formula	case	functional	remark	XPS chemical shift of Ru 3d5/2 from the substrate component [eV]
bare RuAl(110)	surface Ru atom (bonded to 6 Al and 4 Ru, and to 2 C of the adsorbate; 0.1 Å above the adsorbate-free surface's top heavy atom) beside intact adsorbed acetylacetone (enol), coverage 1.00 per nm²	RPBE ΔSCF on r2SCAN+rVV10 geometries	its lab check passed, but had no case like this	0.21